1. Ca2PtAu (space group Amm2), Na_{Ca} center (next to 4 Au and 3 Pt), 1 in every 12 substituted: HSE near-Fermi-level density of states (DOS, window half-width ≈ 0.4 eV) 0.299 states/eV per atom
2. Ti3Nb3C2N4 (space group Pm), neutral N vacancy (next to 5 Nb and 1 Ti), 24-atom cell: GGA-PBEsol near-Fermi-level density of states (DOS, window half-width ≈ 0.4 eV) 0.390 states/eV per atom
3. WCrMn4 (space group F-43m), Cr_{W} (q = 0) center, 24-atom simulation cell: r2SCAN+rVV10 near-Fermi-level density of states (DOS, window half-width ≈ 0.4 eV) 1.297 states/eV per atom
4. Sc4BiAsSe2 (space group P2/m), V_{As} (q = 0) center, 32-atom simulation cell: HSE near-Fermi-level density of states (DOS, window half-width ≈ 0.4 eV) 0.393 states/eV per atom